Calculated properties

We ran PBEsol on Sr₂MgB₂Se₆ (C2/m, no. 12) and found that its lowest optical phonon at the zone centre (negative if imaginary) is -60.42 cm⁻¹. We ran PBEsol on β-quartz GeO₂ (P6₂22, no. 180) (remark: doubtful) and found that its hole mass (harmonic mean over directions) is 3.528 m_e.